Calculated properties

## pristine InP(110), surface In atom (bonded to 3 P, and to O of the adsorbate; 0.2 Å below the adsorbate-free surface's top heavy atom) beside the adsorbed product of the step H2O → OH* + H* (H2O dissociates at a bond to H), θ = 0.68 nm⁻²
PBEsol ΔSCF on r2SCAN+rVV10 geometries results
remark: its lab check passed, but had no case like this; the product may have lower forms
core-level In 3d5/2 binding-energy shift (relative to the substrate's own line): -0.30 eV